Within r2SCAN+rVV10, Ba8RhAu2 [C2/m] is found to have a main component V_zz of the EFG tensor at Rh of 3.98 ×10²¹ V/m² and an EFG asymmetry parameter η at the Rh site of 0.82.

C12H12N10O10S2Zn [P-1] was studied in r2SCAN+rVV10, where its main component V_zz of the EFG tensor at Zn equals 6.58 ×10²¹ V/m², its EFG asymmetry parameter η at the Zn site equals 0.08, its magnitude of the Zn quadrupole coupling constant equals 19.4 MHz, its highest-frequency Zn NQR line equals 5.82 MHz, its main component V_zz of the EFG tensor at S equals -7.52 ×10²¹ V/m² and its EFG asymmetry parameter η at the S site equals 0.44.